crystal	space group	system	functional	theoretical electronic band gap [eV]
Mg3RhCu2 (110) surface	P4/mmm, no. 123	film 4.4 angstroms in thickness	rev-vdW-DF2	0.00